SnTi2PbS6 [P4/mmm] by rev-vdW-DF2 (remark: doubtful: it includes the strain energy of another functional's geometry) => enthalpy of formation -0.89 eV/atom
MoHfN2 [P-3m1] by DFT (PBEsol) => lowest optical phonon frequency at Γ (imaginary shown as negative) 157.0 cm^-1
InLi [Pm-3m] by DFT (PBE) => average Fermi velocity 12.16 10⁵ m/s, modulus of rigidity (Hill average) 19.13 GPa, modulus of elasticity (Hill average) 48.18 GPa, C11 43.10 GPa, C12 28.54 GPa, C44 35.67 GPa
L10 CuNi, -2.4% biaxial strain in (001), no Poisson relaxation by DFT-LDA => calculated energy gap 0.00 eV
CoNi3Cu2Sn6 [P-3m1] by DFT-LDA => density of states within about 0.4 eV of the Fermi energy 0.495 states/eV per atom
half-Heusler YAuSn [F-43m] by rev-vdW-DF2 => incompressibility 83 GPa
SiGe [Imm2] by GFN1-xTB (tight binding) (remark: doubtful: the gap is so narrow that the bands may be inverted) => directional harmonic mean hole mass ⟨1/m_h*⟩⁻¹ 0.184 m_0
Sn3HfS8 [R-3m] by DFT (PBE) => crystal density 4.512 g/cc, mean nearest-neighbour (NN) spacing 2.585 angstrom, a 7.464 angstrom, unit-cell parameter c 18.10 angstrom, average distance from the Hf site to its 6 nearest neighbors 2.577 angstrom
Ti3ZrO8 [P-4m2], at 12 GPa by mBJ => calculated energy gap 3.04 eV
WMo3O12 [Pm], +1.8% shear strain between [100] and [001] by DFT (PBE) => effective mass of electrons 0.88 m_0
NiKPS4 [P42/mnm], under biaxial strain of +2% in the (001) plane by TPSS => effective mass of electrons 1.22 m_0
GaScO3 [Pnma] by r2SCANh => calculated energy gap 5.67 eV
Al3Co3TaTi [P-4m2] by EAM (force field) => modulus of rigidity (Hill average) 38.09 GPa, modulus of elasticity (Hill average) 105.0 GPa, C11 159.7 GPa, C12 138.2 GPa, C13 134.0 GPa, C33 169.2 GPa
cubic lanthanum aluminate by PBE+D3 => modulus of rigidity (Hill average) 137.9 GPa, modulus of elasticity (Hill average) 333.4 GPa, ΔE relative to Imma 3.05 meV/atom, Poisson's ratio (Voigt–Reuss–Hill average) 0.209, longitudinal sound velocity v_l (polycrystalline) 7.606 km s⁻¹
Sn3SSe5 [P3m1] by rev-vdW-DF2 => effective mass of electrons 0.28 m_0
CePd2P2 [I4/mmm] by WC => density of states within about 0.2 eV of the Fermi energy 1.184 states/eV per atom, spin polarization around the Fermi energy 59.21 %, maximum local spin moment 0.458 μ_B